Calculated properties

formula & space group & case & method & result \\
\hline
Sc6CuTeSe & P-62c, hexagonal & - & HISS+SOC & theoretical VBM–CBM gap 0.00 eV \\
C2H9N4O4Sb & Cc, monoclinic & - & RS-DDH & theoretical minimum direct band gap 6.322 eV \\
HgMnSSe & Cm, monoclinic & constrained to the HgZnSSe lattice & N12 & theoretical VBM–CBM gap 0.00 eV \\
BaSr2Hg4 & Immm, orthorhombic & (001) plane strained biaxially by -4.5% & r2SCAN meta-GGA & mean density of states in a window of roughly ±0.2 eV centred on EF 0.681 states/eV per atom; total energy per atom referenced to zero strain 17.22 meV atom⁻¹; average in-plane stress (tensile positive) -1.902 GPa \\
Sc4LaZn & Pmma, orthorhombic & - & PET-OMAD-S (machine-learned potential) & lowest zone-centre optic mode frequency (negative when imaginary) 50.65 1/cm \\
AgSnZnMnSe4 & C2, monoclinic & magnetic ordering: UUD & DFT-LDA & total magnetic moment per atom 0.16 Bohr magnetons per atom \\
ZnTe & P63mc & +2% biaxial strain in the (0001) plane & DFT (PBEsol) & total energy per atom referenced to zero strain 6.443 meV atom⁻¹; average in-plane stress (tensile positive) 2.001 GPa \\
NaHg2GaS4 & I-42m & +0.75% biaxial strain in the (001) plane & HSE06 hybrid DFT & cell parameter a 6.128 Å; length of lattice vector c 10.50 Å; density 5.238 g/cm3; mean nearest-neighbour distance 2.412 Å; shortest Na–neighbor distance in the first coordination shell 2.735 Å; distance from sodium to the furthest atom in its first coordination sphere 2.735 Å \\
Sn2CdZnSe4 & I-42m, tetragonal & - & GLLB-SC & theoretical minimum direct band gap 0.835 eV \\
Ca2CoPtN & P4/mmm, tetragonal & - & DFT (PBEsol) & mean density of states in a window of roughly ±0.2 eV centred on EF 0.454 states/eV per atom; Voigt–Reuss–Hill shear modulus 47.57 GPa; VRH-averaged elastic modulus E 123.0 GPa; elastic stiffness coefficient c11 155.8 GPa; elastic stiffness coefficient c12 34.29 GPa; elastic stiffness coefficient c13 53.67 GPa \\
LaPtAu2 & C2/c, monoclinic & - & r2SCAN meta-GGA & cell parameter a 5.343 Å; lattice constant b 13.76 Å; length of lattice vector c 5.350 Å; density 13.96 g/cm3; mean nearest-neighbour distance 2.821 Å; angle β between the conventional lattice vectors a and c 118.3 deg \\
silver gallate & Pna2_1, orthorhombic & (100) plane strained biaxially by +0.5% & TM & effective mass of electrons 0.21 m₀ \\